Calculated properties

compound; symmetry; functional; remark; formation energy [eV/atom]; lab value
CdGaBiTe; R3m; PET-OMAD-S (machine-learned potential); -; -0.14; -
NbMo3; P4/mmm; PET-OMAD-S (machine-learned potential); -; -0.07; -
NiZnAs; F-43m; OFR2; -; -0.25; -
Ba4SbTe2I; I4/mmm; TPSS; doubtful: it includes the strain energy of another functional's geometry; -1.71; -
K3VSe4; I-43m; HSE06 hybrid DFT; -; -1.14; -
HfTiSb; P4/nmm; OFR2; doubtful: it includes the strain energy of another functional's geometry; -0.55; -
CdHfO3; Cmcm; DFT-LDA; doubtful: it includes the strain energy of another functional's geometry; -2.69; -
Ni2SnGe3; Pn-3m; HSE06 hybrid DFT; -; -0.12; -
Sn2Ge9Pb; P3m1; HSE06 hybrid DFT; -; 0.10; -
Ti2NbWN2; P4mm; HSE06 hybrid DFT; -; -0.55; -
CuInSe2; P3m1; GGA-PBEsol; -; -0.35; CuInSe2 (I-42d): formation enthalpy -200 kJ/mol
HfZr3Sn2N2; P3m1; HSE06 hybrid DFT; doubtful: it includes the strain energy of another functional's geometry; -1.16; -
Ta2V5; I4/mmm; rMS-RPBEl; -; 0.03; -
Na2YScSe2S2; P2/m; optPBE-vdW; -; -1.85; -
Au3In; Pm-3m; r2SCAN meta-GGA; -; -0.12; -
SrReGe; P4/nmm; GGA-PBEsol; -; -0.11; -
Ba4SrO5; I4/m; GGA-PBEsol; -; -2.63; -
SrCu2Te2; I4/mmm; r²SCAN+D3(BJ); doubtful: it includes the strain energy of another functional's geometry; -0.72; -
MoAu5; Cmmm; MACE-MPA-0 (machine-learned potential); not the ground state; 0.24; -
HfMoSe2Te2; P-3m1; r²SCAN+rVV10; -; -0.81; -
VMoN; P4/nmm; PET-MAD-S 1.6 (machine-learned potential); -; -0.75; -
Re9CN2; P-62m; vdW-DF3-opt2; -; -0.13; -
TaNbCo2Si2; P-4m2; MACE-MPA-0 (machine-learned potential); -; -0.46; -
Mo6AlSn; Pm-3; LAK; -; -0.08; -
LaPO4; I41/a; r2SCAN meta-GGA; -; -3.24; LaPO4 (monoclinic, P21/c): formation enthalpy -3.3036 eV/atom (298 K)
SrCaAsBr; R3m; SCAN; doubtful: it includes the strain energy of another functional's geometry; -1.83; -
Ge3Sb4; Fd-3m; GGA-PBEsol; -; 0.30; -
HgTl2SnI4; C2/m; GGA-PBEsol; -; -0.61; -
Ta3CN2; Amm2; optB88-vdW; doubtful: it includes the strain energy of another functional's geometry; -1.03; -
WTiMo2Te8; Pmm2; r²SCAN+rVV10; -; -0.32; -
TiW6Ga; Amm2; PET-OMat-S (machine-learned potential); -; 0.02; -
In2Al4P3As3; P3m1; HSE06 hybrid DFT; doubtful: it includes the strain energy of another functional's geometry; -0.54; -